DFT results

[DFT-PBEsol] Cs3Cl2Br [Immm]: static dielectric constant = 6
[DFT (LDA)] 2H-WTe2: volume = 24 Å³/atom